Simulation summary

Q: What does r2SCAN give for a (10-10)-oriented MnCoGe surface in #194 (thickness t = 7.0 Å) (remark: doubtful)?
A: The surface formation energy is 1.79 J/m².

Q: What does HSE06 give for the (110) surface of PdAu3In in Cmcm (8.0 Å film) (remark: doubtful: it includes the strain energy of another functional's geometry)?
A: The surface formation energy is 1.17 J/m².

Task: estimate the HSE06 result for a (110)-oriented Ca$_4$ZnAl surface in #123 (thickness t = 7.8 Å) (remark: doubtful: it includes the strain energy of another functional's geometry).
Answer: surface formation energy 0.59 J/m²

Q: What does PET-OMAD-S (machine-learned potential) give for the (100) surface of Zr6MoRh in I4/mmm (7.0 Å film)?
A: The surface formation energy is 1.63 J/m².

Task: estimate the WC result for the (010) surface of Ga5NPAs3 in Imm2 (7.6 Å film) (remark: doubtful: it includes the strain energy of another functional's geometry).
Answer: surface formation energy 0.68 J/m²

Task: estimate the LDA result for a (110)-oriented VIrAl$_2$ surface in #225 (thickness t = 4.3 Å) (remark: doubtful).
Answer: surface formation energy 2.12 J/m²

Q: What does Stillinger-Weber (force field) give for a (010)-oriented HgZn$_2$Se$_3$ surface in #9 (thickness t = 6.2 Å)?
A: The surface formation energy is 0.74 J/m².

Task: estimate the BEEF-vdW result for the (010) surface of Au2Al in Cmc21 (17.7 Å film) (remark: doubtful: it includes the strain energy of another functional's geometry).
Answer: surface formation energy 1.04 J/m²

Task: estimate the r2SCAN result for the (001) surface of beta-LiSn in I41/amd (4.3 Å film).
Answer: surface formation energy 0.48 J/m²

Task: estimate the r2SCAN result for a (100)-oriented Fe$_3$Pt$_2$Ni surface in #12 (thickness t = 12.8 Å).
Answer: surface formation energy 1.53 J/m²

Task: estimate the r2SCAN result for a (110)-oriented Cu$_2$GeSe$_3$ surface in #36 (thickness t = 11.7 Å).
Answer: surface formation energy 0.34 J/m²

Task: estimate the r²SCAN+D3(BJ)-ATM result for the (11-20) surface of La3Pd2Ag in R-3c (11.5 Å film).
Answer: surface formation energy 1.01 J/m²

Q: What does r²SCAN+D3(BJ) give for a (010)-oriented K$_4$ThO$_4$ surface in #12 (thickness t = 7.5 Å) (remark: doubtful: it includes the strain energy of another functional's geometry)?
A: The surface formation energy is 0.72 J/m².

Q: What does LDA (VWN) give for a (001)-oriented Zr$_3$Sn surface in #63 (thickness t = 10.3 Å) (remark: doubtful: it includes the strain energy of another functional's geometry)?
A: The surface formation energy is 1.67 J/m².

Task: estimate the vdW-DF-cx result for a (010)-oriented Nb$_3$As$_2$P surface in #44 (thickness t = 15.2 Å) (remark: doubtful: it includes the strain energy of another functional's geometry).
Answer: surface formation energy 2.88 J/m²

Task: estimate the r2SCAN result for the (110) surface of Y5PdIn4 in P4/mmm (5.0 Å film).
Answer: surface formation energy 0.93 J/m²

Q: What does r2SCAN give for the (10-10) surface of La3AgAl3Ge2 in P-62m (6.3 Å film)?
A: The surface formation energy is 0.94 J/m².

Q: What does rev-vdW-DF2 give for a (001)-oriented YIr$_4$Ga$_6$ surface in #121 (thickness t = 13.8 Å) (remark: doubtful: it includes the strain energy of another functional's geometry)?
A: The surface formation energy is 1.73 J/m².

Q: What does MACE-MPA-0 (machine-learned potential) give for a (11-20)-oriented DyCd$_2$ surface in #191 (thickness t = 7.4 Å)?
A: The surface formation energy is 0.87 J/m².

Q: What does SevenNet-l3i5 (machine-learned potential) give for the (0001) surface of CaY3 in P63/mmc (11.4 Å film)?
A: The surface formation energy is 0.41 J/m².

Task: estimate the PET-OMAD-S (machine-learned potential) result for a (100)-oriented Sc$_2$HfGe$_2$ surface in #127 (thickness t = 3.6 Å).
Answer: surface formation energy 1.88 J/m²

Q: What does PET-OMat-S (machine-learned potential) give for the (010) surface of CoGa2 in Cmcm (12.6 Å film)?
A: The surface formation energy is 1.16 J/m².

Q: What does r2SCAN give for a (110)-oriented La$_2$RhSn$_4$ surface in #38 (thickness t = 8.1 Å)?
A: The surface formation energy is 0.97 J/m².

Task: estimate the PBEsol result for the (110) surface of Co4Pt3Pd2Ni in P4/mmm (3.8 Å film).
Answer: surface formation energy 2.35 J/m²

Task: estimate the LDA result for a (010)-oriented Y$_6$C$_2$N surface in #12 (thickness t = 7.1 Å) (remark: doubtful: it includes the strain energy of another functional's geometry).
Answer: surface formation energy 1.57 J/m²

Q: What does BEEF-vdW give for a (0001)-oriented MgCu$_2$Zn$_4$ surface in #166 (thickness t = 12.4 Å) (remark: doubtful: it includes the strain energy of another functional's geometry)?
A: The surface formation energy is 0.91 J/m².

Q: What does vdW-DF3-opt2 give for a (100)-oriented YCo$_2$Si$_2$ surface in #139 (thickness t = 7.7 Å) (remark: doubtful: it includes the strain energy of another functional's geometry)?
A: The surface formation energy is 2.38 J/m².

Task: estimate the CHGNet 0.3.0 (machine-learned potential) result for a (110)-oriented Cs$_2$KNiF$_6$ surface in #225 (thickness t = 12.5 Å).
Answer: surface formation energy 0.32 J/m²

Task: estimate the LDA result for the (001) surface of Ni3Ge4 in C2/m (14.0 Å film) (remark: doubtful: it includes the strain energy of another functional's geometry).
Answer: surface formation energy 1.52 J/m²

Q: What does HSE06 give for a (11-20)-oriented Al$_4$P$_2$AsSb surface in #156 (thickness t = 4.0 Å)?
A: The surface formation energy is 0.57 J/m².

Task: estimate the rVV10 result for a (100)-oriented Ag$_3$PSe$_4$ surface in #31 (thickness t = 11.8 Å) (remark: doubtful: it includes the strain energy of another functional's geometry).
Answer: surface formation energy 0.41 J/m²

Task: estimate the HSE06 result for a (110)-oriented NaTaN$_2$ surface in #122 (thickness t = 11.3 Å).
Answer: surface formation energy 1.95 J/m²